Crystal	Theory	Remark	Result
a-Be₀.₇Ta₀.₃O₀.₈₈N₀.₃₈–4H-SiC interface	r2SCAN with hybrid band edges	a learned potential made the glass	hole injection barrier 1.438 eV
MoSn on amorphous ZrO2	r2SCAN	a learned potential made the glass	work function Φ of the detached electrode 4.403 eV; unrelaxed Wad 0.438 J m-2
a-ZrO₂ with a largely disordered VZr overlayer	r2SCAN	a learned potential made the glass	work function Φ of the detached electrode 3.676 eV; unrelaxed Wad 4.516 J m-2
BP (110) [F4̄3m]/BaSrTi₂O₆ (100) [I4mm] [perovskite (110)] junction	r2SCAN+rVV10 with HSE06 band edges	-	valence-band edge of BP above that of BaSrTi₂O₆ 2.75 eV; conduction-band edge of BP above that of BaSrTi₂O₆ 1.40 eV
Sc₂Pt contact to Ge (111)	r2SCAN	-	interfacial energy -0.33 J m-2
ZrGeO₄ (001) [I4₁/a]/Cr₂O₃ (101̄1) [R3̄c] junction	r2SCAN+rVV10 with HSE06 band edges	-	valence-band edge of ZrGeO₄ above that of Cr₂O₃ -1.55 eV; conduction-band edge of ZrGeO₄ above that of Cr₂O₃ -0.28 eV
Ta (110) bonded to PdCoO₂ (011̄2)	r2SCAN+rVV10	-	interfacial spacing d 1.50 Å
PbSnO3/PbZr0.25Hf0.75O3 on PbZr0.25Hf0.75O3(001)	a dielectric-dependent hybrid + SOC	-	valence-band edge of PbSnO₃ above that of PbZr₀.₂₅Hf₀.₇₅O₃ -0.354 eV; computed energy gap of PbSnO₃ 3.016 eV; computed energy gap of PbZr₀.₂₅Hf₀.₇₅O₃ 3.499 eV